Compound & Theory & Remark & Nearest-neighbor Ru distance at the saddle point of the minimum-barrier hop [Å] & Adatom height at the transition state of the easiest hop, relative to the clean surface's outermost atom [Å] & Bader charge at the saddle point for the most favorable hop [e] & Adatom local spin magnetic moment, magnitude, by Hirshfeld analysis at the saddle of the minimum-barrier hop [μ_B] \\
\hline
a single Ag adatom on Ru(0001) under 1.5% of biaxial compression & r²SCAN+rVV10 & the program warned about an electronic state & 2.66 & 2.27 & 0.06 & 0.00 \\